Simulation summary

| formula | space group | functional | remark | formation energy [eV per atom] |
|---|---|---|---|---|
| SnGeBi2Te5 | R3m, No. 160 | optB86b-vdW | - | -0.20 |
| IF | P21/c, No. 14 | HSE06+D3(BJ) | doubtful: it includes the strain energy of another functional's geometry | -1.06 |
| KGaSiS4 | I-4, No. 82 | r2SCAN+D3(BJ) | - | -1.09 |
| Mg2AuAg | Fm-3m, No. 225 | r2SCAN-L | - | -0.38 |
| MoCr7 | I4/mmm, No. 139 | PET-OMat-S (machine-learned potential) | - | 0.04 |
| Ga7NAs6 | R3m, No. 160 | HSE06 | doubtful: it includes the strain energy of another functional's geometry | -0.31 |
| TaNb2Mn3Co3Ga3 | Imm2, No. 44 | PBEsol | - | -0.29 |
| Li2CuNi5 | I4/mmm | HSE06 | doubtful | -0.13 |